First-principles data

r2SCAN+rVV10 predicts that Re_3/ML-WS2 (ML = monolayer) (most stable horizontal arrangement) (remark: the program warned about an electronic state) has a shortest Re-Re distance within the cluster of 2.29 Å, a shortest distance to a surface S atom of 2.27 Å, a net Bader charge on the cluster of 0.77 e, a net Hirshfeld spin moment on the cluster of 3.1 μB and an adhesion energy against the free cluster frozen in this shape (positive if bound) of 3.06 eV.

r2SCAN+rVV10 predicts that a cluster of 4 Re atoms on the clean β-Si3N4(0001) surface (most stable structure that is 3D or stands on the surface) (remark: the surface is metastable, as it has a lower form) has a shortest Re-Re distance within the cluster of 2.36 Å, a shortest distance to a surface N atom of 1.97 Å, a net Bader charge on the cluster of 1.13 e, a net Hirshfeld spin moment on the cluster of 1.9 μB and an adhesion energy against the free cluster frozen in this shape (positive if bound) of 14.75 eV.

r2SCAN+rVV10 gives a 3-atom Re cluster on monolayer MoTe2 (lowest flat-lying form) (remark: the flat form isn't level) a shortest Re-Re distance within the cluster of 2.18 Å, a shortest distance to a surface Te atom of 2.57 Å, a net Bader charge on the cluster of 0.22 e, a net Hirshfeld spin moment on the cluster of 1.1 μB and an adhesion energy against the free cluster frozen in this shape (positive if bound) of 3.75 eV.